| Formula | Case | Functional | Remark | Coverage-induced shift of the transition-state energy from its clean-surface value, both relative to the gas phase [eV] |
|---|---|---|---|---|
| reaction N2H4* → 2 NH2* on Rh(211) precovered with 1.7 (MeCp) per nm² | 1.78 nm² cell | r²SCAN+rVV10//rev-vdW-DF2 | the same calculation in rev-vdW-DF2 missed its lab check on clean surfaces' barriers; the layer has a lower arrangement that the search missed; the slab's lower magnetic state isn't used; the clean surface's cell may differ in width | 0.33 |
| reaction Ru(C2H5)Cp(CO)2* + H* → Ru(C2H5)(CO)2* + CpH* on Ru(10-15) precovered with 11.8 H per nm² | 1.69 nm² cell | optB88-vdW//rev-vdW-DF2 | the same calculation in rev-vdW-DF2 missed its lab check on clean surfaces' barriers; only an estimate, as no saddle converged; it binds differently on the clean surface; the clean surface's cell may differ in width; the clean surface's value is doubtful | 2.78 |
| CH3CH(CH3)OH* decomposition to CH3CH(CH3)O* and H* on the (110) face of molybdenum carrying 2.3 acetylacetonate groups per square nanometer | 1.75 nm² cell, acac: acetylacetonate | r²SCAN+rVV10//rev-vdW-DF2 | the same calculation in rev-vdW-DF2 missed its lab check on clean surfaces' barriers; the layer has a lower arrangement that the search missed; the clean surface's cell may differ in width | 0.33 |